SrPdF₄ (space group I4/mcm), neutral strontium vacancy defect (Vac_{Sr}), Sr-rich by r²SCAN -> formation energy E_f 10.4 eV
Y2B3C2 (space group Cmmm), neutral C vacancy, C-rich by r²SCAN -> formation energy E_f 2.2 eV
low-temperature rhombohedral GaMo₄S₈, neutral molybdenum vacancy defect (Vac_{Mo}), Wyckoff position 9b (0.2, 0.8, 0.2), in the Mo-rich limit by r²SCAN -> formation energy E_f 2.9 eV
BaNi2Si2 (space group Cmcm), neutral Si vacancy, Si-rich by r²SCAN -> formation energy E_f 2.8 eV
C16 Zr₂Ni (space group I4/mcm), neutral zirconium vacancy defect (Vac_{Zr}), Zr-rich by r²SCAN (remark: ends as Ni on Zr's site beside a vacancy of Ni) -> formation energy E_f 2.4 eV
V5Si3 (space group I4/mcm), neutral Si vacancy, site 4a at 0 0 0.25, Si-rich by r²SCAN -> formation energy E_f 3.1 eV
NbPt3 (space group Pmmn), neutral Pt vacancy, site 2b at 0.25 0.75 0.16, Pt-rich by r²SCAN -> formation energy E_f 1.4 eV
chalcopyrite magnesium silicon phosphide (space group I4̄2d), neutral silicon vacancy defect (Vac_{Si}), Si-rich by r²SCAN (remark: ends as P on Si's site beside a vacancy of P) -> formation energy E_f 3.1 eV
InAl₂N₃ (space group Cmc2₁), neutral nitrogen vacancy defect (Vac_{N}), 4a position, fractional coordinates 0, 0.2, 0.58, nitrogen-rich environment by r²SCAN -> formation energy E_f 3.8 eV
HP-VPP, neutral oxygen vacancy defect (Va_{O}), under oxygen-rich conditions, 8d position at fractional coordinates 0.18, 0.03, 0.25 by r2SCAN+U -> formation energy E_f 2.7 eV
CaFe₃Ti₄O₁₂ (space group Im3̄), neutral iron vacancy defect (Vac_{Fe}), Fe-rich by r2SCAN+U -> formation energy E_f 1.9 eV
MgB₄ (magnesium tetraboride) (space group Pnma), neutral boron vacancy defect (Vac_{B}), under boron-rich conditions, 8d position at fractional coordinates 0.13, 0.06, 0.44 by r²SCAN -> formation energy E_f 3.0 eV
V₂RhC (space group P6₃/mmc), neutral carbon vacancy defect (Va_{C}), C-rich by r²SCAN -> formation energy E_f 2.2 eV
scheelite-type calcium molybdate (space group I4₁/a), neutral molybdenum vacancy defect (Vac_{Mo}), Mo-rich by r²SCAN -> formation energy E_f 12.3 eV
zinc-blende GaP (space group F-43m), neutral Ga vacancy, Ga-rich by r²SCAN -> formation energy E_f 4.8 eV
RbKS (space group Pnma), neutral potassium vacancy defect (Vac_{K}), K-rich by r2SCAN+rVV10 -> formation energy E_f 2.9 eV
YCoGa (space group Pnma), neutral cobalt vacancy defect (Vac_{Co}), Co-rich by r²SCAN -> formation energy E_f 0.6 eV
SbO(AsO₄) (space group P2₁2₁2₁), neutral oxygen vacancy defect (Vac_{O}), 4a position, fractional coordinates 0.18, 0.61, 0.25, oxygen-rich environment by r²SCAN -> formation energy E_f 2.6 eV
α-germanium selenide (space group Pnma), neutral germanium vacancy defect (Vac_{Ge}), Ge-rich by r2SCAN+rVV10 -> formation energy E_f 1.4 eV
Ca₂CrSbO₆ (space group P2₁/c), neutral calcium vacancy defect (Vac_{Ca}), Ca-rich by r2SCAN+U -> formation energy E_f 8.6 eV
Pd₂In₃ (space group P3̄m1), neutral indium vacancy defect (Vac_{In}), 2d (1/3, 2/3, z) with z = 0.64, In-rich chemical potentials by r²SCAN -> formation energy E_f 1.7 eV
Ge4Te3Se (space group R3m), neutral Ge vacancy, site 9b at 0.16 0.84 0.33, Ge-rich by r2SCAN+rVV10 -> formation energy E_f 0.0 eV
SrIrO₄ (space group C2/c), neutral oxygen vacancy defect (Vac_{O}), 8f (0.22, 0.33, 0.15), under oxygen-rich growth conditions by r²SCAN -> formation energy E_f 1.8 eV
ZrIrSn (space group P-62c), neutral Zr vacancy, Zr-rich by r²SCAN -> formation energy E_f 3.6 eV
Gd₇RuI₁₂ (space group R3̄), neutral gadolinium vacancy defect (Vac_{Gd}), 3a position, fractional coordinates 0, 0, 0, gadolinium-rich environment by r2SCAN+rVV10 -> formation energy E_f 0.3 eV
Ti₇TaC₈ (space group Fm3̄m), neutral carbon vacancy defect (Vac_{C}), Wyckoff position 8c at (0.25, 0.25, 0.25), C-rich limit by r²SCAN -> formation energy E_f 0.6 eV
Ir2Si (space group Pnma), neutral Ir vacancy, site 4c at 0.02 0.25 0.2, Ir-rich by r²SCAN -> formation energy E_f 0.9 eV
ordered Sc₀.₅Al₀.₅N (space group Pmc2₁), neutral aluminum vacancy defect (Vac_{Al}), Al-rich by r²SCAN -> formation energy E_f 8.2 eV
ordered CdTe₀.₈₇₅Se₀.₁₂₅ (space group F4̄3m), neutral cadmium vacancy defect (Vac_{Cd}), in the cadmium-rich limit, 16e position at fractional coordinates 0.13, 0.13, 0.13 by r2SCAN+rVV10 -> formation energy E_f 2.8 eV
Y₈Rh₅C₁₂ (space group C2/m), neutral carbon vacancy defect (Vac_{C}), Wyckoff 4i, x = 0.17, y = 0, z = 0.35, carbon-rich growth by r²SCAN -> formation energy E_f 1.1 eV
Hf₂Al₃ (space group Fdd2), neutral aluminum vacancy defect (Vac_{Al}), 8a position, fractional coordinates 0, 0, 0.13, aluminum-rich environment by r²SCAN -> formation energy E_f 2.4 eV
Co₂MnSi (space group P4/mmm), neutral manganese vacancy defect (Vac_{Mn}), Mn-rich by r²SCAN -> formation energy E_f 3.0 eV